Simulation summary

According to PBEsol, YHO2 (P21/m) has a mean distance from the Y site to its 7 nearest neighbours of 2.323 Å.